We ran PBEsol on the (100) surface of MgSb2O6 (space group P42/mnm) (9.4 Å film) and found that its ionization energy is 8.19 eV.
We ran PBE+D3(BJ) on a free-standing 2D crystal of Bi₃SbTe₆ (space group No. 6) (layer count 2) (remark: doubtful) and found that its ionization energy is 4.90 eV.
We ran BLYP+D3(BJ) on a (112̄0) slab of BeSnAs₂ (space group No. 160) (6.0 Å slab) and found that its ionization energy is 4.93 eV.
We ran HSE06@PBE on the (110) surface of GeSi3 (space group Cmcm) (6.3 Å film, hydrogen-capped) and found that its ionization energy is 5.15 eV.
We ran RPBE on a (110) slab of chalcopyrite copper aluminum selenide (8.0 Å slab) and found that its ionization energy is 5.13 eV.
We ran RPBE on the (0001) surface of beta-Si3N4 (space group P63/m) (5.9 Å film) and found that its ionization energy is 5.82 eV.
When a (001) slab of ordered Sc₀.₈In₀.₂N (space group No. 87) (6.8 Å slab) is calculated with LDA, the ionization energy is 4.30 eV.
When a (010) slab of ScGaAlN₃ (space group No. 44) (8.8 Å slab) is calculated with optB88-vdW, the ionization energy is 4.68 eV.
When a (110) slab of sodium hydride (space group No. 225) (8.5 Å slab) is calculated with revPBE+D3, the ionization energy is 4.11 eV.
When a (110) slab of copper indium ditelluride (space group No. 122) (4.5 Å slab) is calculated with PBE, the ionization energy is 4.81 eV.
We ran PBE on a sheet of HfSSe (remark: doubtful) and found that its ionization energy is 5.61 eV.
When a (112̄0) slab of InGaAlAs₃ (space group No. 156) (4.2 Å slab) is calculated with PBE, the ionization energy is 5.33 eV.
When a free-standing 2D crystal of GeAsSe (space group No. 52) (layer count 2) is calculated with PBE+D3(BJ), the ionization energy is 5.57 eV.
We ran HSE06 on a free-standing 2D crystal of GeBiAsSe₄ (remark: doubtful) and found that its ionization energy is 5.09 eV.
We ran LAK on a free-standing 2D crystal of ZrSeS₂ (remark: doubtful) and found that its ionization energy is 6.16 eV.
We ran PBE on a (100) film of GeO2 (about 11 Å thick) and found that its ionization energy is 8.44 eV.
When the (100) surface of Sr2ZrTiO6 (space group I4/m) (11.2 Å film) is calculated with PBEsol, the ionization energy is 6.18 eV.
We ran HSE06@PBE on the (010) surface of GaAl4As5 (space group Imm2) (10.1 Å film) and found that its ionization energy is 5.60 eV.
We ran LDA on a sheet of BN (space group Fmm2) (1 layer) and found that its ionization energy is 6.08 eV.
When a (112̄0) slab of ordered Ga₀.₇₅Al₀.₂₅As₀.₅Sb₀.₅ (space group No. 156) (6.3 Å slab) is calculated with PBE+D3, the ionization energy is 4.91 eV.
When a (110) slab of BaSrBiCl (space group No. 123) (6.6 Å slab) is calculated with HSE06, the ionization energy is 3.63 eV.
We ran PBE on a sheet of 1T-HfSe2 (space group P-3m1) (3 layers) and found that its ionization energy is 5.71 eV.
When a (112̄0) slab of Al₂NP (space group No. 156) (6.9 Å slab) is calculated with PBE, the ionization energy is 5.29 eV.
When a Sn substitutional on Ga in a sheet of GaTeCl (1 of 12 replaced) is calculated with AM05, the ionization energy is 5.33 eV.